DFT results

anisotropic Eliashberg theory in r2SCAN predicts that hexagonal YRu₃B₂ in P6/mmm (spin-orbit: if heavy) has a superconducting temperature by anisotropic Eliashberg theory in r2SCAN, with any correction for spin-orbit coupling of 5.5 K.